Calculated properties

- orthorhombic yttrium iron silicide YFe₄Si₂ (Pnnm), (010) surface plane: r2SCAN surface energy σ 2.04 J/m2
- α-PbSnF₄, (001) surface plane: HSE06, as a correction to r²SCAN+rVV10 (remark: the crystal distorts in a learned potential) HSE06 ionization potential 6.25 eV, HSE06 electron affinity of the most stable surface 2.02 eV
- hexagonal In-Bi compound In₂Bi (P6₃/mmc), (21-30) surface plane: PBEsol surface energy σ 0.41 J/m2
- tetragonal manganese nickel arsenide MnNi₆As (P4/mmm): r2SCAN energy cost of the most favourable interchange of two atoms of different species -0.01 eV